DFT results

compound  symmetry  case  functional  result
CaGe₄Mn₄Sr  Cmmm, orthorhombic  -  DFT (r2SCAN)  formation energy -0.45 eV/atom
La₂MgO₆Sn  R-3, rhombohedral  -  HSE06+BSE  refractive index at 589 nm with excitons 2.108
Al₂AsB₄N₅  R3, rhombohedral  -  PET-OMAD-S (machine-learned potential)  elastic constant C44 79.12 GPa; Poisson's ratio (Hill average) 0.250; longitudinal speed of sound in a polycrystal 9.902 km/s; transverse speed of sound in a polycrystal 5.715 km/s; elastic Debye temperature 905.9 K
anticotunnite Li₂S  -  (100) in-plane biaxial strain of -1.5%  DFT (r2SCAN)  strain normal to the (100) plane 0.543 %
L12 Co₃Cr  Pm-3m, cubic  -  SevenNet-l3i5 (machine-learned potential)  formation energy -0.01 eV/atom
BGd₂  R-3m, rhombohedral  -  DFT (PBEsol)  density 7.306 g/cm³; mean distance to the nearest neighbour 2.586 Å; lattice constant a 3.797 Å; lattice constant c 17.77 Å; mean distance from the Gd site to its 3 nearest neighbours 2.586 Å
Rb4HCl2Br  P2/m  +0.5% uniaxial strain along [100]  hybrid DFT (HSE06)  lattice constant a 8.172 Å; lattice constant b 4.694 Å; lattice constant c 8.137 Å; density 2.784 g/cm³; mean distance to the nearest neighbour 3.290 Å; shortest distance from Cl to its first shell of neighbours 3.274 Å
SSc₂Te  P6₃/mmc, hexagonal  -  MACE-MPA-0 (machine-learned potential)  lowest optical phonon at the zone centre (negative if imaginary) 78.51 cm⁻¹
BaCd2O3  Immm  -  DFT-LDA  theoretical band gap 0.60 eV
Nb2Pd  P4/nmm  -  WC  density of states within about 0.2 eV of the Fermi level 0.831 states/eV per atom
S₃V₂  R-3c, rhombohedral  under 4 GPa pressure  r²SCAN+rVV10  volume 15.0 Å³/atom
Ca₂I₆V  P-31m, trigonal  -  r²SCAN+D3(BJ)-ATM  net magnetic moment 0.33 μB/atom
Se5S3  P1  at 6 GPa  M05-2X  theoretical band gap 4.15 eV
AgAlO2  Pna21  -  DFT (r2SCAN)  longest distance from Ag to its first shell of neighbours 2.500 Å
CuHfN₂  I4₁/amd, tetragonal  -  DFT (r2SCAN)  volume 11.4 Å³/atom
LiIn3P2Se2  P-4m2  -  MACE-MPA-0 (machine-learned potential)  lowest optical phonon at the zone centre (negative if imaginary) 47.79 cm⁻¹